Compound  Space group  Case  Method  Remark  Result
Ca4La  R-3m  -  r2SCAN  -  formation energy 0.04 eV per atom
MnAu4Al2  I4/mmm  neutral Al vacancy, simulation box of 28 atoms  PBEsol  doubtful  net spin moment of the cell 0.335 μB
SrMg2ScAu4  R-3m  neutral Au on the Mg site, 32-atom host supercell, chemical potentials taken from the elemental phases  PBEsol  -  formation energy 0.39 eV
HfNi8(100) slab  I4/mmm  7.6 Å thick  vdW-DF-C09  -  net magnetic moment 0.32 μB per atom
Co5Cu2  R-3m  (11-20) surface, 6.2 Å film  SevenNet-l3i5 (machine-learned potential)  -  surface energy 2.54 J/m²
FrAuSe(100) slab  Cmcm  14.6 Å thick  r2SCAN  -  calculated band gap 1.92 eV
HfZrS4  P2/m  -  vdW-DF3-opt1  doubtful: it includes the strain energy of another functional's geometry  energy of mixing from HfS2 and ZrS2 in the R-3m structure 0.612 meV/atom
InGa2Al3P6  C2  -  PBEsol  -  bulk modulus 83 GPa
Sn2TiO4  P42/mbc  W on the Ti site, 1 in every 4 substituted  r²SCAN+D3(BJ)  doubtful  net spin moment of the cell 0.500 μB; largest spin moment on one atom 0.190 μB
VFe2C  Pna21  -  vdW-DF  doubtful  density of states within about 0.4 eV of the Fermi level 0.899 states/eV per atom; spin polarisation near the Fermi level -24.70 %; largest spin moment on one atom 1.657 μB
K2PdCd2Cl8  C2/m  -  r2SCAN  -  calculated band gap 2.03 eV
ordered Li2Ta0.5Nb0.5VS4  Imm2  -  MACE-MPA-0 (machine-learned potential)  -  transverse speed of sound in a polycrystal 3.094 km/s; elastic Debye temperature 407.8 K
NbPt9Zn2  P4/mmm  -  r2SCAN  -  density of states within about 0.4 eV of the Fermi level 0.585 states/eV per atom
AuSn(001) slab  Pnma  11.1 Å thick  HSE06  -  work function 4.18 eV
Ti5SiCN3  Imm2  -  PET-MAD-S 1.6 (machine-learned potential)  doubtful: the cell and its end members may not have kept one structure  energy of mixing from Ti5C2N3 and Ti5Si2N3 in the Immm structure 153.0 meV/atom
Pt3AgCu8  C2/m  (001) surface, 19.2 Å film  r2SCAN  doubtful: the cells may differ in a second way, such as a distortion that only some of them made, so their differences needn't come from the stated change  work function 4.91 eV